DFT results

## LaLuO3 [R-3], (10-11) surface, 9.6 Å film
HSE06 results
CBM depth below vacuum: 0.96 eV

## BiPtS [P2_13, no. 198], (001) face, 6.3 Å film
LDA results
CBM depth below vacuum: 4.53 eV

## SrAu2SnS4 [I222], (100) surface, 12.9 Å film
vdW-DF2 results
CBM depth below vacuum: 4.54 eV

## GeAs2Te4 [R-3m, no. 166], two-dimensional structure, 1 layer
r2SCAN results
CBM depth below vacuum: 4.24 eV

## TlMoOI4 [C2, no. 5], two-dimensional structure, 2 layers
rVV10 results
remark: not the ground state
CBM depth below vacuum: 5.38 eV

## SiSn [Pmna, no. 53], (100) face, 6.3 Å film, hydrogen-capped
LDA results
CBM depth below vacuum: 3.59 eV

## NiRuTa2Si2 [R3m, no. 160], (11-20) face, 8.1 Å film
r2SCAN results
CBM depth below vacuum: 4.34 eV

## AlGa3N4 [R3m, no. 160], (11-20) face, 7.9 Å film
LDA results
CBM depth below vacuum: 4.26 eV